Simulation summary

- SrCaNF [No. 216], gap: G0W0: the Bethe-Salpeter equation (on r²SCAN's bands, from G0W0's gap) calculated optical gap (first bright exciton, based on the G₀W₀ band gap) 2.76 eV
- Na2TiO3 [Fddd]: the Bethe-Salpeter equation (on r²SCAN's bands, from G0W0's gap) calculated optical gap (first bright exciton, based on the G₀W₀ band gap) 4.21 eV